1. amorphous In-Ga oxide (In:Ga = 1:2), nearest metal to an H on metal at an O vacancy holding one H (charge +1): r²SCAN ΔSCF (remark: not checked against measurements; a learned potential made the glass; some sites aren't minima in HSE06; some sites include a lasting rearrangement of the glass) 1-standard-deviation spread of the Ga 2p XPS chemical shift over the 21 sites at which that atom is gallium 0.24 eV
2. non-crystalline Ga-Zn oxide of metal composition Ga:Zn = 1:2, metal atom (of those within 4 Å) whose 1s level changes most at interstitial H (charge +1): HSE06 ΔSCF on r²SCAN geometries (remark: not checked against measurements; a learned potential made the glass; most sites include a lasting rearrangement of the glass) 1-standard-deviation spread of the Ga 2p XPS chemical shift over the 10 sites at which that atom is gallium 0.27 eV